Task: estimate the LAK on r2SCAN geometries result for an O atom (bonded to 4 In and 1 Zn at 2.14 to 2.42 Å) in amorphous InGaZnO₄ generated with a cooling rate of 3 K/ps (defect-free, melt-quenched sample 4) (remark: such values missed their lab check; a learned potential made the glass).
Answer: NQCC C_Q for ¹⁷O -2.21 MHz